1. SiO$_{2}$ (amorphous, free surface OH: 1.4 nm⁻²), etch step (*O)2SiF2 + HF(g) + H2O(g) → (*O)SiF3 + *OH + H2O(g) (HF breaking the Si-O back bond, with H2O as the proton's relay; once the site has reacted with 1 HF), at the Si atom initially bonded to two F (1.58, 1.58 Å) and two O (1.59, 1.60 Å), 1.60 Å bond cleaved, 1.45 nm² surface cell: RPBE//r²SCAN+rVV10 (remark: not checked against measurements; one patch of a glass that a learned potential made; one site of one small amorphous model; the surface is metastable, as it has a lower form) energy change on co-adsorbing the two unreacted molecules (negative means bound) -0.56 eV, E$_{rxn}$ (non-interacting products minus non-interacting reactants) -0.11 eV, ΔE on going from isolated reactants to isolated products at the preferred site among those tested -0.59 eV, adsorbed product complex energy with respect to the isolated reactants -0.73 eV